First-principles data

IrO<sub>2</sub>/GaAs(110) interface by r2SCAN with HSE06 band edges (remark: this method failed a lab check: a barrier's change between two contacts on one III–V crystal; this method failed a lab check: a barrier's change between two nitrides or other such compounds on Si or Ge) → electron Schottky barrier 0.26 eV, hole Schottky barrier 0.97 eV
Fm-3m ScB12(110) on R-3 ZnPtF6(01-12) by r2SCAN+rVV10 with HSE06 band edges (remark: this method failed a lab check: a barrier's change between two metals on one substrate) → electron Schottky barrier 1.82 eV, hole Schottky barrier 2.44 eV
ZrBi/ZnO(000-1) interface by r2SCAN with HSE06 band edges (remark: this method failed its lab check) → electron Schottky barrier -0.30 eV, hole Schottky barrier 2.80 eV
RhBi/BAs(001) interface by r2SCAN with HSE06 band edges (remark: this method failed its lab check) → electron Schottky barrier 1.47 eV, hole Schottky barrier 0.29 eV
Al<sub>2</sub>Be<sub>2</sub>O<sub>5</sub>/MoS<sub>2</sub> monolayer insulator-semiconductor interface by r2SCAN with hybrid band edges (remark: a learned potential made the glass; this method failed its lab check) → electron injection barrier 2.913 eV, hole injection barrier 2.667 eV
Ru(10-10)/ferroelectric orthorhombic ZrO<sub>2</sub>(100) interface by r2SCAN+rVV10 with HSE06 band edges (remark: this method failed a lab check: a barrier's change between two metals on one substrate) → electron Schottky barrier 1.68 eV, hole Schottky barrier 3.82 eV
Nb<sub>3</sub>Au<sub>2</sub>/CdTe(001) interface by r2SCAN with HSE06 band edges (remark: this method failed its lab check) → electron Schottky barrier -0.01 eV, hole Schottky barrier 1.26 eV
Y<sub>5</sub>Ge<sub>3</sub>/GaN(000-1) interface by r2SCAN with HSE06 band edges (remark: this method failed its lab check) → electron Schottky barrier 1.36 eV, hole Schottky barrier 1.79 eV
Si<sub>x</sub>Zr<sub>1−x</sub>O<sub>2</sub> (x = 0.8)/WS<sub>2</sub> monolayer insulator-semiconductor interface by r2SCAN with hybrid band edges (remark: a learned potential made the glass; this method failed its lab check) → electron injection barrier 2.551 eV, hole injection barrier 4.341 eV
Rh<sub>2</sub>Si/Si(110) interface, with H segregated at the interface by r2SCAN with HSE06 band edges (remark: this method failed its lab check) → electron Schottky barrier 0.52 eV, hole Schottky barrier 0.60 eV
Os(0001)/MgO(110) (rock salt structure) by r2SCAN+rVV10 with HSE06 band edges → electron Schottky barrier 3.08 eV
α-In<sub>2</sub>Se<sub>3</sub> monolayer (tetrahedral In down) in contact with Mo(111) by r2SCAN+rVV10 with HSE06 band edges (remark: the sheet didn't stay whole; this method failed a lab check: a barrier's change between two contacts, against spectra) → electron Schottky barrier 0.419 eV, hole Schottky barrier 1.118 eV
PtIn<sub>2</sub>/Si(110) interface by r2SCAN with HSE06 band edges (remark: this method failed its lab check) → electron Schottky barrier 0.66 eV, hole Schottky barrier 0.46 eV
Ir(111) on Hf-ended SrHfO3(010) (orthorhombic perovskite structure) by r2SCAN+rVV10 with HSE06 band edges → electron Schottky barrier 3.07 eV
YIr on Si(111) by r2SCAN with HSE06 band edges (remark: this method failed its lab check) → electron Schottky barrier 0.30 eV, hole Schottky barrier 0.82 eV
Be/H-terminated diamond(111) interface by r2SCAN with HSE06 band edges (remark: this method failed its lab check) → electron Schottky barrier 4.80 eV, hole Schottky barrier 0.50 eV
ScS(100)/YPtSb(110) interface by r2SCAN+rVV10 with HSE06 band edges (remark: this method failed a lab check: a barrier's change between two metals on one substrate) → electron Schottky barrier 0.84 eV, hole Schottky barrier -0.19 eV
Fm-3m NbN(100) on P21/c NdSe2(100) by r2SCAN+rVV10 with HSE06 band edges (remark: this method failed a lab check: a barrier's change between two metals on one substrate; 4f levels left out) → electron Schottky barrier -0.15 eV, hole Schottky barrier 0.60 eV
Al in place of Si at the interface of Er3Si5(0001) on Si(111), 1.3×10¹⁴ per cm² by r2SCAN meta-GGA (remark: an idealized interface; this method failed its lab check) → electron barrier height 0.33 eV, φ<sub>B</sub>,p 0.45 eV
VH<sub>2</sub>(110)/Y<sub>3</sub>Al<sub>5</sub>O<sub>12</sub>(110) interface by r2SCAN+rVV10 with HSE06 band edges (remark: this method failed a lab check: a barrier's change between two metals on one substrate) → electron Schottky barrier 1.82 eV, hole Schottky barrier 4.43 eV
TiN(001) on YF3(111) (β-YF3 structure) by r2SCAN+rVV10 with HSE06 band edges → electron Schottky barrier 2.52 eV
HfN(100)/GeAsSe(001) interface by r2SCAN+rVV10 with HSE06 band edges (remark: this method failed a lab check: a barrier's change between two metals on one substrate) → electron Schottky barrier 0.92 eV, hole Schottky barrier 1.36 eV
ZrAl<sub>3</sub>/InAlP<sub>2</sub>(110) interface by r2SCAN with HSE06 band edges (remark: this method failed its lab check) → electron Schottky barrier 0.79 eV, hole Schottky barrier 1.45 eV
Pt<sub>2</sub>Si(112)/BiFeO<sub>3</sub>(11-20) interface by r2SCAN+rVV10 with HSE06 band edges (remark: this method failed a lab check: a barrier's change between two metals on one substrate) → electron Schottky barrier 0.74 eV, hole Schottky barrier 2.64 eV
YPt<sub>3</sub>(110)/ThS<sub>2</sub>(011) interface by r2SCAN+rVV10 with HSE06 band edges (remark: this method failed a lab check: a barrier's change between two metals on one substrate) → electron Schottky barrier 0.19 eV, hole Schottky barrier 1.46 eV
Sb(0001)/NaCl(110) (rock salt structure) by r2SCAN+rVV10 with HSE06 band edges → electron Schottky barrier 3.34 eV
V3Rh on Cd2SeTe(001) by r2SCAN with HSE06 band edges (remark: this method failed its lab check) → electron Schottky barrier 0.13 eV, hole Schottky barrier 0.97 eV
TiAl/InGaAs<sub>2</sub>(001) interface by r2SCAN with HSE06 band edges (remark: this method failed a lab check: a barrier's change between two contacts on one III–V crystal; this method failed a lab check: a barrier's change between two nitrides or other such compounds on Si or Ge) → electron Schottky barrier -0.20 eV, hole Schottky barrier 0.72 eV
MoIr/H-terminated diamond(111) interface by r2SCAN with HSE06 band edges (remark: this method failed its lab check) → electron Schottky barrier 4.50 eV, hole Schottky barrier 0.80 eV
TiSi(111)/Si(001) interface with P substituted for Si, 2D concentration of 1.12×10¹⁴ atoms per cm² by r2SCAN meta-GGA (remark: an idealized interface; this method failed its lab check) → electron barrier height 0.37 eV, φ<sub>B</sub>,p 0.41 eV
ZrS<sub>2</sub> monolayer in contact with Cu(110) by r2SCAN+rVV10 with HSE06 band edges (remark: this method failed a lab check: a barrier's change between two contacts, against spectra) → electron Schottky barrier 0.334 eV, hole Schottky barrier 1.652 eV
P42/mnm RuO2(101) on I-42d CuBS2(110) by r2SCAN+rVV10 with HSE06 band edges (remark: this method failed a lab check: a barrier's change between two metals on one substrate) → electron Schottky barrier 1.94 eV, hole Schottky barrier 0.80 eV